DFT results

| Compound | Space group | Functional | Calculated minimum direct band gap [eV] |
|---|---|---|---|
| KSiHS | No. 12 | r²SCAN+rVV10 | 1.61 |